{"compound": "Ni2Si", "space_group": "Pnma", "system": "averaged over orientations, single crystal with fully diffuse surfaces", "method": "RPBE + a Boltzmann size-effect model", "remark": "not checked against measurements; its bulk resistivity comes from a calculation that missed its lab check", "square-wire resistivity at 295 K (5 nm wide) [μΩ cm]": 46.2, "square-wire resistivity at 295 K (10 nm wide) [μΩ cm]": 33.4, "square-wire resistivity at 295 K (20 nm wide) [μΩ cm]": 27.0, "square-wire resistivity at 295 K (50 nm wide) [μΩ cm]": 23.3}
{"compound": "Ti3AlC2", "space_group": "P63/mmc", "system": "orientation-averaged, single crystal, diffuse surface scattering (p = 0)", "method": "r²SCAN + a Boltzmann size-effect model", "remark": "not checked against measurements; its bulk resistivity comes from a calculation that missed its lab check", "square-wire resistivity at 295 K (5 nm wide) [μΩ cm]": 102, "square-wire resistivity at 295 K (10 nm wide) [μΩ cm]": 65.9, "square-wire resistivity at 295 K (20 nm wide) [μΩ cm]": 47.3, "square-wire resistivity at 295 K (50 nm wide) [μΩ cm]": 36.4}
{"compound": "LiCu2Si", "space_group": "Fm-3m", "system": "(111) single crystal, in-plane transport perpendicular to [10-1], fully diffuse surface scattering (p = 0)", "method": "r²SCAN + a Boltzmann size-effect model", "remark": "not checked against measurements; its bulk resistivity comes from a calculation that missed its lab check", "square-wire resistivity at 295 K (5 nm wide) [μΩ cm]": 23.0, "square-wire resistivity at 295 K (10 nm wide) [μΩ cm]": 14.1, "square-wire resistivity at 295 K (20 nm wide) [μΩ cm]": 9.61}
{"compound": "NbRh3", "space_group": "P63/mmc", "system": "orientation-averaged, single crystal, diffuse surface scattering (p = 0)", "method": "PBEsol + a Boltzmann size-effect model", "remark": "not checked against measurements; its bulk resistivity comes from a calculation that missed its lab check", "square-wire resistivity at 295 K (5 nm wide) [μΩ cm]": 29.3, "square-wire resistivity at 295 K (10 nm wide) [μΩ cm]": 19.6, "square-wire resistivity at 295 K (20 nm wide) [μΩ cm]": 14.7, "square-wire resistivity at 295 K (50 nm wide) [μΩ cm]": 11.7}
{"compound": "B11 TiCu", "system": "(001) single crystal, transport along [100], fully diffuse surface scattering (p = 0)", "method": "r²SCAN + a Boltzmann size-effect model", "remark": "not checked against measurements; its bulk resistivity comes from a calculation that missed its lab check", "square-wire resistivity at 295 K (5 nm wide) [μΩ cm]": 34.1, "square-wire resistivity at 295 K (10 nm wide) [μΩ cm]": 24.8, "square-wire resistivity at 295 K (20 nm wide) [μΩ cm]": 20.2}
{"compound": "beta-ZrSi", "system": "orientation-averaged, single crystal, diffuse surface scattering (p = 0)", "method": "PBEsol + a Boltzmann size-effect model", "remark": "not checked against measurements; its bulk resistivity comes from a calculation that missed its lab check", "square-wire resistivity at 295 K (5 nm wide) [μΩ cm]": 58.0, "square-wire resistivity at 295 K (10 nm wide) [μΩ cm]": 35.0, "square-wire resistivity at 295 K (20 nm wide) [μΩ cm]": 23.2, "square-wire resistivity at 295 K (50 nm wide) [μΩ cm]": 16.1}
{"compound": "hcp Mg", "space_group": "P63/mmc", "system": "(10-10) single crystal, in-plane transport perpendicular to [-12-10], fully diffuse surface scattering (p = 0)", "method": "r²SCAN + a Boltzmann size-effect model", "remark": "not checked against measurements", "square-wire resistivity at 295 K (5 nm wide) [μΩ cm]": 19.2, "square-wire resistivity at 295 K (10 nm wide) [μΩ cm]": 11.4, "square-wire resistivity at 295 K (20 nm wide) [μΩ cm]": 7.46}
{"compound": "CaZn5", "space_group": "P6/mmm", "system": "(10-10) single crystal, transport along [0001], fully diffuse surface scattering (p = 0)", "method": "r²SCAN + a Boltzmann size-effect model", "remark": "not checked against measurements; its bulk resistivity comes from a calculation that missed its lab check", "square-wire resistivity at 295 K (5 nm wide) [μΩ cm]": 21.1, "square-wire resistivity at 295 K (10 nm wide) [μΩ cm]": 15.3, "square-wire resistivity at 295 K (20 nm wide) [μΩ cm]": 12.2}
{"compound": "alpha-Pt2Si", "system": "orientation-averaged, single crystal, diffuse surface scattering (p = 0)", "method": "PBEsol + a Boltzmann size-effect model", "remark": "not checked against measurements; its bulk resistivity comes from a calculation that missed its lab check", "square-wire resistivity at 295 K (5 nm wide) [μΩ cm]": 33.4, "square-wire resistivity at 295 K (10 nm wide) [μΩ cm]": 19.1, "square-wire resistivity at 295 K (20 nm wide) [μΩ cm]": 11.7, "square-wire resistivity at 295 K (50 nm wide) [μΩ cm]": 7.16}
{"compound": "Cu2Cd Laves phase", "space_group": "P63/mmc", "system": "orientation-averaged, single crystal, diffuse surface scattering (p = 0)", "method": "RPBE + a Boltzmann size-effect model", "remark": "not checked against measurements; its bulk resistivity comes from a calculation that missed its lab check", "square-wire resistivity at 295 K (5 nm wide) [μΩ cm]": 26.7, "square-wire resistivity at 295 K (10 nm wide) [μΩ cm]": 17.0, "square-wire resistivity at 295 K (20 nm wide) [μΩ cm]": 12.0, "square-wire resistivity at 295 K (50 nm wide) [μΩ cm]": 9.06}
{"compound": "TiNi2Cu", "space_group": "Pmmn", "system": "(010)-oriented top face, current lying in the (010) plane and normal to [100], single-crystalline, specularity p = 0, a axis shorter than b", "method": "r²SCAN + a Boltzmann size-effect model", "remark": "not checked against measurements; its bulk resistivity comes from a calculation that missed its lab check", "square-wire resistivity at 295 K (5 nm wide) [μΩ cm]": 86.3, "square-wire resistivity at 295 K (10 nm wide) [μΩ cm]": 56.5, "square-wire resistivity at 295 K (20 nm wide) [μΩ cm]": 41.6}
{"compound": "NaCl-type SnAs", "system": "orientation-averaged, single crystal, diffuse surface scattering (p = 0)", "method": "r²SCAN + a Boltzmann size-effect model", "remark": "not checked against measurements; its bulk resistivity comes from a calculation that missed its lab check; the phonons aren't converged", "square-wire resistivity at 295 K (5 nm wide) [μΩ cm]": 29.9, "square-wire resistivity at 295 K (10 nm wide) [μΩ cm]": 19.3, "square-wire resistivity at 295 K (20 nm wide) [μΩ cm]": 14.1, "square-wire resistivity at 295 K (50 nm wide) [μΩ cm]": 11.2}
{"compound": "Re3N", "space_group": "P-6m2", "system": "averaged over orientations, single crystal with fully diffuse surfaces", "method": "RPBE + a Boltzmann size-effect model", "remark": "not checked against measurements; its bulk resistivity comes from a calculation that missed its lab check", "square-wire resistivity at 295 K (5 nm wide) [μΩ cm]": 34.5, "square-wire resistivity at 295 K (10 nm wide) [μΩ cm]": 24.9, "square-wire resistivity at 295 K (20 nm wide) [μΩ cm]": 20.2, "square-wire resistivity at 295 K (50 nm wide) [μΩ cm]": 17.6}
{"compound": "ScRh3", "space_group": "Pm-3m", "system": "orientation-averaged, single crystal, diffuse surface scattering (p = 0)", "method": "RPBE + a Boltzmann size-effect model", "remark": "not checked against measurements; its bulk resistivity comes from a calculation that missed its lab check", "square-wire resistivity at 295 K (5 nm wide) [μΩ cm]": 31.9, "square-wire resistivity at 295 K (10 nm wide) [μΩ cm]": 24.0, "square-wire resistivity at 295 K (20 nm wide) [μΩ cm]": 20.0, "square-wire resistivity at 295 K (50 nm wide) [μΩ cm]": 17.6}
{"compound": "Heusler Cu2ZrAl", "space_group": "Fm-3m", "system": "(001) top surface, current along [110], single crystal with fully diffuse surfaces", "method": "r²SCAN + a Boltzmann size-effect model", "remark": "not checked against measurements; its bulk resistivity comes from a calculation that missed its lab check", "square-wire resistivity at 295 K (5 nm wide) [μΩ cm]": 43.2, "square-wire resistivity at 295 K (10 nm wide) [μΩ cm]": 29.2, "square-wire resistivity at 295 K (20 nm wide) [μΩ cm]": 22.5}
{"compound": "C40 TaSi2", "space_group": "P6222", "system": "(11-20) single crystal, in-plane transport perpendicular to [0001], fully diffuse surface scattering (p = 0)", "method": "r²SCAN + a Boltzmann size-effect model", "remark": "not checked against measurements; its bulk resistivity comes from a calculation that missed its lab check", "square-wire resistivity at 295 K (5 nm wide) [μΩ cm]": 75.4, "square-wire resistivity at 295 K (10 nm wide) [μΩ cm]": 55.6, "square-wire resistivity at 295 K (20 nm wide) [μΩ cm]": 46.0}
{"compound": "CaCu5", "space_group": "P6/mmm", "system": "(11-20) single crystal, transport along [0001], fully diffuse surface scattering (p = 0)", "method": "r²SCAN + a Boltzmann size-effect model", "remark": "not checked against measurements; its bulk resistivity comes from a calculation that missed its lab check", "square-wire resistivity at 295 K (5 nm wide) [μΩ cm]": 14.2, "square-wire resistivity at 295 K (10 nm wide) [μΩ cm]": 8.82, "square-wire resistivity at 295 K (20 nm wide) [μΩ cm]": 6.19}
{"compound": "Au", "space_group": "Fm-3m", "system": "(111) top surface, current in that plane and perpendicular to [10-1], single crystal with fully diffuse surfaces", "method": "r²SCAN + a Boltzmann size-effect model", "remark": "not checked against measurements", "square-wire resistivity at 295 K (5 nm wide) [μΩ cm]": 19.7, "square-wire resistivity at 295 K (10 nm wide) [μΩ cm]": 11.3, "square-wire resistivity at 295 K (20 nm wide) [μΩ cm]": 6.98}
{"compound": "Pd2B", "space_group": "Pnnm", "system": "(111) top surface, current along [10-1], single crystal with fully diffuse surfaces", "method": "r²SCAN + a Boltzmann size-effect model", "remark": "not checked against measurements; its bulk resistivity comes from a calculation that missed its lab check", "square-wire resistivity at 295 K (5 nm wide) [μΩ cm]": 56.2, "square-wire resistivity at 295 K (10 nm wide) [μΩ cm]": 34.3, "square-wire resistivity at 295 K (20 nm wide) [μΩ cm]": 23.4}
{"compound": "PtAg3", "space_group": "Pm-3m", "system": "(111) top surface, current in that plane and perpendicular to [10-1], single crystal with fully diffuse surfaces", "method": "r²SCAN + a Boltzmann size-effect model", "remark": "not checked against measurements; its bulk resistivity comes from a calculation that missed its lab check", "square-wire resistivity at 295 K (5 nm wide) [μΩ cm]": 24.0, "square-wire resistivity at 295 K (10 nm wide) [μΩ cm]": 13.4, "square-wire resistivity at 295 K (20 nm wide) [μΩ cm]": 7.99}
{"compound": "Re2C", "space_group": "P63/mmc", "system": "orientation-averaged, single crystal, diffuse surface scattering (p = 0)", "method": "RPBE + a Boltzmann size-effect model", "remark": "not checked against measurements; its bulk resistivity comes from a calculation that missed its lab check", "square-wire resistivity at 295 K (5 nm wide) [μΩ cm]": 35.9, "square-wire resistivity at 295 K (10 nm wide) [μΩ cm]": 22.5, "square-wire resistivity at 295 K (20 nm wide) [μΩ cm]": 15.7, "square-wire resistivity at 295 K (50 nm wide) [μΩ cm]": 11.8}
{"compound": "ZrNi2Al5", "space_group": "I4/mmm", "system": "orientation-averaged, single crystal, diffuse surface scattering (p = 0)", "method": "PBEsol + a Boltzmann size-effect model", "remark": "not checked against measurements; its bulk resistivity comes from a calculation that missed its lab check", "square-wire resistivity at 295 K (5 nm wide) [μΩ cm]": 60.0, "square-wire resistivity at 295 K (10 nm wide) [μΩ cm]": 38.0, "square-wire resistivity at 295 K (20 nm wide) [μΩ cm]": 26.8, "square-wire resistivity at 295 K (50 nm wide) [μΩ cm]": 20.1}
{"compound": "nickeline (NiAs)", "space_group": "P63/mmc", "system": "(11-20) single crystal, transport along [0001], fully diffuse surface scattering (p = 0)", "method": "r²SCAN + a Boltzmann size-effect model", "remark": "not checked against measurements; its bulk resistivity comes from a calculation that missed its lab check; the lattice has imaginary phonons at 295 K in one or more functionals", "square-wire resistivity at 295 K (5 nm wide) [μΩ cm]": 31.5, "square-wire resistivity at 295 K (10 nm wide) [μΩ cm]": 22.6, "square-wire resistivity at 295 K (20 nm wide) [μΩ cm]": 18.0}
{"compound": "Ta3Be2", "space_group": "P4/mbm", "system": "(100) single crystal, in-plane transport perpendicular to [001], fully diffuse surface scattering (p = 0)", "method": "r²SCAN + a Boltzmann size-effect model", "remark": "not checked against measurements; its bulk resistivity comes from a calculation that missed its lab check; the phonons aren't converged", "square-wire resistivity at 295 K (5 nm wide) [μΩ cm]": 65.0, "square-wire resistivity at 295 K (10 nm wide) [μΩ cm]": 51.0, "square-wire resistivity at 295 K (20 nm wide) [μΩ cm]": 44.3}